First-principles data

compound, case, functional, remark, "ΔE_rxn per molecule (vs uncoated surface + gas, negative if favourable) [eV]", substrate workfunction (WF) before SAM deposition [eV]
bare Cu(100) substrate, "ordered monolayer of the carboxylic acid C9H18O2 (R-COOH → RCOO* + ½ H2, R = octyl), coverage 3.94 molecules nm⁻², 1 per surface cell", r²SCAN+rVV10 on rev-vdW-DF2 geometries, not checked against measurements, -1.84, 4.66